Calculated properties

| Compound | Space group | Case | Functional | Theoretical E$_g$ [eV] |
|---|---|---|---|---|
| Al$_3$PtCu | P2/m, No. 10 | superlattice period 1 + 1 | HSE06 | 0.00 |